Computed values

Compound & Space group & System & Method & Remark & Result & measured \\
\hline
platinum palladium silicide PtPdSi & No. 119 & (100) slab, 6.1 Å film & DFT (PBE) & - & N(E) within ~0.2 eV of E_F 0.233 states/eV per atom & - \\
Ti2VC2N & I4mm & (110) surface, 6.3 Å film & DFT (PBEsol) & - & specific surface energy 1.57 J m-2 & - \\
BiSbSe2I2 & No. 11 & - & HSEsol & - & calculated band gap 1.78 eV & - \\
ordered AgBr0.75Cl0.25 & No. 221 & - & B3LYP & doubtful: it includes the strain energy of another functional's geometry & E_mix (ref. AgCl and AgBr, both Fm-3m) 3.323 meV atom⁻¹ & - \\
Mo2SSe2Te & No. 11 & two-dimensional structure, 2 layers & DFT-LDA & - & E_vac − E_VBM 5.50 eV & - \\
Hf2CN & R-3m & neutral C-on-N antisite, 28-atom cell & AM05 & - & N(E) within ~0.4 eV of E_F 0.221 states/eV per atom & - \\
CuPt-ordered GaP0.5As0.5 & - & (11-20) slab, 7.8 Å film & revPBE & - & specific surface energy 0.53 J m-2 & - \\
AgCu2Sn & Cmcm & (001) surface, 11.0 Å film & r2SCAN meta-GGA & - & vacuum work function 4.50 eV & - \\
rutile VO2 & No. 136 & (100) slab, 6.8 Å film & DFT (PBE) & - & vacuum work function 5.49 eV & VO2 (P21/c): work function = 4.81 eV \\
CoFe & - & (11-20) film, about 9 Å thick, with Ti for the outermost Fe & DFT (PBE) & doubtful: the cells may differ in a second way, such as a distortion that only some of them made, so their differences needn't come from the stated change & N(E) within ~0.2 eV of E_F 1.149 states/eV per atom; degree of spin polarisation around E_F -60.29 %; highest spin magnetic moment among all atomic sites 2.689 μ_B & - \\
KSbS2 & No. 15 & (001) slab, 8.8 Å film & PET-OMAD-S (machine-learned potential) & - & specific surface energy 0.19 J m-2 & - \\
In2PSb & R3m & neutral Sb vacancy, 28-atom cell & DFT (PBEsol) & - & average nearest-neighbor outward relaxation at the defect site -0.324 angstrom; largest displacement magnitude among host-lattice atoms 0.652 angstrom & - \\
MgCdTe2 & R3m & Sb substituting for Mg, under -2% of biaxial strain in the (0001) plane ({111} on the underlying cubic axes), 1 in 7 & r2SCAN meta-GGA & doubtful: it includes the strain energy of another functional's geometry & energy of substitution 3.96 eV & - \\
TaPO5 & No. 129 & - & LAK & - & electron effective mass m* 2.51 m_0 & - \\
cadmium zinc titanium oxide CdZnTi2O6 & No. 146 & Ga replacing Zn (Ga_{Zn}), 1 in 4 & DFT (PBEsol) & - & energy of substitution 0.43 eV & - \\
In2SiGeO7 & No. 8 & - & HSE06@PBE & - & calculated band gap 3.95 eV & - \\
osmium cobalt antimonide OsCoSb4 & No. 10 & (110) slab, 11.3 Å film & DFT (PBE) & - & vacuum work function 4.51 eV & - \\
PtPdSn8 intermetallic & No. 21 & (100) slab, 13.1 Å film & DFT (PBE) & - & vacuum work function 4.18 eV & - \\
Co3Mn & Pm-3m & (111) surface, 3.9 Å film & DFT (PBEsol) & doubtful & vacuum work function 5.31 eV & - \\
TaNbW3 intermetallic & No. 107 & (110) slab, 6.8 Å film & DFT (PBEsol) & - & N(E) within ~0.2 eV of E_F 1.060 states/eV per atom & - \\
monoclinic Cr3Se4 & - & - & DFT (PBE) & - & magnetic moment 1.43 μB per atom & - \\
GeBiSbSe4 & No. 160 & neutral Se-site vacancy (V_{Se}) (next to 3 Bi and 3 Ge), 28-atom cell, from the pure elements & DFT-LDA & doubtful: it includes the strain energy of another functional's geometry & defect formation enthalpy ΔH_f 1.89 eV & - \\
GeSiN2O & No. 8 & neutral Si-site vacancy (V_{Si}), under -2.25% of biaxial strain in the (100) plane (on the ordered crystal's own axes), 30-atom cell & DFT (PBEsol) & doubtful & highest spin magnetic moment among all atomic sites 0.701 μ_B & - \\
alpha-Ge & - & (001) slab, 7.2 Å film, hydrogen-capped & DFT-LDA & - & electron affinity 3.98 eV & - \\